Computed values

- Be2BPN4 [Pc]: DFT (r2SCAN) calculated energy band gap 5.3 eV
- SnIn5Sb3Te [P1]: HSE06+D3 calculated energy band gap 0.5 eV
- Zr6Hf6Mg2CaLi18N24 [P-3m1]: hybrid DFT (HSE06) calculated energy band gap 2.0 eV
- Sc2B2I [P63/mmc]: DFT (r2SCAN) calculated energy band gap 0.0 eV
- GaP2O2N3 [Pbam]: DFT (r2SCAN) calculated energy band gap 3.7 eV
- Sc2SbSe [R-3m]: DFT (r2SCAN) calculated energy band gap 0.0 eV
- TiTl2O3 [Pnma]: hybrid DFT (HSE06) calculated energy band gap 2.8 eV
- V7GaAg7GdF48 [Cm]: hybrid DFT (HSE06) calculated energy band gap 1.7 eV
- W4Ti3Zr3Te3Se13S4 [P3]: DFT (r2SCAN) calculated energy band gap 0.0 eV
- Ir5Os4 [I4/mmm]: DFT (r2SCAN) calculated energy band gap 0.0 eV
- RuHfBi12Y2O24 [R-3]: G0W0 with spin-orbit coupling calculated energy band gap 1.7 eV
- NaB3O5 [Pna2_1]: r²SCAN+rVV10 calculated energy band gap 6.8 eV
- Ag3AsS4 [Pmn21]: r²SCANh calculated energy band gap 1.6 eV
- GaCo3Ta3SiAs [P2_12_12_1]: DFT (r2SCAN) calculated energy band gap 0.0 eV
- Zr4Hf2SiBr12 [P-1]: hybrid DFT (HSE06) calculated energy band gap 0.4 eV
- Nb18TiRb4O49 [Immm]: DFT (r2SCAN) calculated energy band gap 2.4 eV
- Al2Ag6Co [I4/mmm]: DFT (r2SCAN) calculated energy band gap 0.0 eV
- MnBi12O20 [I222]: hybrid DFT (HSE06) calculated energy band gap 2.5 eV
- GaAgBa2O4 [P4/mmm]: DFT (r2SCAN) calculated energy band gap 1.7 eV
- Al2CaSiN4 [P3_121]: DD-r²SCANH calculated energy band gap 5.3 eV
- TlAsO2 [Pbcm]: an optimally tuned hybrid with spin-orbit coupling calculated energy band gap 3.5 eV
- Al2Cu2Si3P4Se4 [P-4]: HSEsol calculated energy band gap 1.8 eV
- Sr3SiO5 [Pa-3]: DFT-PBEsol calculated energy band gap 4.4 eV
- Ba6Ca6MgC13O39 [R3]: DD-r²SCANH with spin-orbit coupling calculated energy band gap 9.0 eV